At the r²SCAN+rVV10 shifted to the HSE06 gap level, RbVCl6 (C2/m) shows a long-wavelength index of refraction of 2.27, a high-frequency dielectric constant ε_∞ of 5.17, an index of refraction n for 589 nm light of 3.07, an optical anisotropy Δn in the long-wavelength limit of 0.200, an optical birefringence at 589 nm of 0.212 and a threshold energy for direct absorption of 1 per micrometer of 1.83 eV.